formula, symmetry, case, theory, remark, result
cubic Al1 H6 K2 Li1, Fm-3m, +1.6% equibiaxial strain in (001), r²SCAN+D3(BJ)-ATM, -, lowest optical phonon at the zone centre (negative if imaginary) 152.7 cm⁻¹; mean electronic relative permittivity 3.265; long-wavelength refractive index (mean over directions) 1.807; birefringence (extraordinary less ordinary index) -0.014
orthorhombic Cu2 Ni1, Cmcm, -, PBEsol+DMFT, -, largest lasting moment of a d shell in the paramagnet 0.170 μB; largest instantaneous moment of a d shell 0.974 μB; mass enhancement of the quasiparticles 1.556
rhombohedral Cl6 K1 Rb2 Tl1, R-3, -, HSE06 hybrid DFT, -, computed band gap 3.8 eV
In4GaP4As, I-4m2, at 2 GPa, r2SCAN meta-GGA, -, lowest optical phonon at the zone centre (negative if imaginary) 47.53 cm⁻¹
tetragonal C1 Ca2 Cu1 Ir1, P4/mmm, -, vdW-DF-cx, -, density of states within about 0.2 eV of the Fermi level 0.357 states/eV per atom
Mg3HgO4, Pmmm, -, SevenNet-0 (machine-learned potential), -, shear modulus (Hill average) 34.12 GPa; Young's modulus (Hill average) 94.91 GPa; Poisson's ratio (Hill average) 0.391; longitudinal speed of sound in a polycrystal 5.523 km/s; transverse speed of sound in a polycrystal 2.339 km/s; elastic Debye temperature 351.5 K
H, I4/mmm, at 1 GPa, HSE06+D3, doubtful: two programs disagree under rVV10, lowest optical phonon at the zone centre (negative if imaginary) 245.7 cm⁻¹
rhombohedral Cd2 Se1 Te1, R3m, uniaxial [0001] strain of -1%, DFT (PBEsol), -, volume 31 Å³/atom
monoclinic Co1 Si1, P21/c, -, PET-OMAD-S (machine-learned potential), -, volume 11 Å³/atom
monoclinic Be2 Se3 Te1 Zn2, Pm, -2% equibiaxial strain in (100), r2SCAN meta-GGA, -, volume 21 Å³/atom
In2AlAsSb2, P3m1, -, LC-ωPBE, -, computed band gap 4.6 eV
COS, R3m, at 1.5 GPa, rVV10, -, lowest optical phonon at the zone centre (negative if imaginary) 134.0 cm⁻¹